Calculated properties

Q: What does PBEsol give for orthorhombic Pt₂GeSi [No. 51]?
A: The formation energy is -0.5 eV per atom.

Q: What does PET-OMAD-S (machine-learned potential) give for NbIn3N4 [Pm-3m]?
A: The formation energy is 0.0 eV per atom.

Q: What does optB88-vdW give for InSb3SeTe5 [Pm] (remark: doubtful: it includes the strain energy of another functional's geometry)?
A: The formation energy is -0.2 eV per atom.

Task: estimate the SCAN result for hexagonal AgLa₃GeS₇ [No. 173].
Answer: formation energy -1.8 eV per atom